First-principles data

Formula, Space group, Functional, Remark, Formation energy [eV/atom]
Zn3Hg2Se5, R3m, SevenNet-l3i5 (machine-learned potential), -, -0.5
tetragonal ordered SnS0.5Se0.5, "P4/mmm, tetragonal", r2SCAN, -, -0.4
CaRhIn, Pnma, MACE-MPA-0 (machine-learned potential), -, -0.6
Co2B, I4/mcm, LDA, doubtful: it includes the strain energy of another functional's geometry, -0.3
monoclinic Cd2SnZn2Te5, "Cc, monoclinic", PET-MAD-S 1.6 (machine-learned potential), -, -0.4
trigonal Ba2EuSb2, "P-3m1, trigonal", MACE-MPA-0 (machine-learned potential), -, -0.9
cubic CaLaAuCu, "F-43m, cubic", r2SCAN, -, -0.5
rhombohedral TiV2C2, "R-3m, rhombohedral", r2SCAN, -, -0.8
trigonal CoAu5Ga2Bi2, "P3m1, trigonal", PET-OMat-S (machine-learned potential), -, 0.0
tetragonal AuCu2Li, "I-4m2, tetragonal", r2SCAN, -, -0.2
cubic Ru3Ga, "Fm-3m, cubic", LDA, doubtful: it includes the strain energy of another functional's geometry, 0.2
rhombohedral BiY2FeO6, "R3, rhombohedral", r2SCAN+rVV10, not the ground state, -2.6
tetragonal TlPb2F5, "I4/mmm, tetragonal", LDA, doubtful: it includes the strain energy of another functional's geometry, -2.2
Ni3FeS4, I-42m, MACE-MPA-0 (machine-learned potential), -, -0.3
orthorhombic Pt2Fe5Pd, "Imm2, orthorhombic", r2SCAN, doubtful: it includes the strain energy of another functional's geometry, 0.0
orthorhombic PbBi2S4, "Cmcm, orthorhombic", LDA, doubtful: it includes the strain energy of another functional's geometry, -0.5